Computed values

Q: What does optPBE-vdW give for the (100) BaPt4Si4 surface (I4/m) (12.7 Å film) (remark: doubtful)?
A: The mean density of states in a window of roughly ±0.2 eV centred on EF is 0.374 states/eV per atom.

Task: estimate the WC result for the (100) paramontroseite vanadium dioxide surface (Pnma) (9.3 Å film).
Answer: mean density of states in a window of roughly ±0.2 eV centred on EF 0.399 states/eV per atom, spin polarization near EF 99.61 % and largest atomic spin magnetic moment 1.186 Bohr magnetons

Task: estimate the rev-vdW-DF2 result for CuZn2Al (I4/mmm).
Answer: mean density of states in a window of roughly ±0.2 eV centred on EF 0.319 states/eV per atom and average electron speed at the Fermi level 11.37 10⁵ m/s

Task: estimate the r²SCAN+rVV10 result for the (110) AuNiSb surface (F-43m) (4.2 Å film).
Answer: mean density of states in a window of roughly ±0.2 eV centred on EF 0.847 states/eV per atom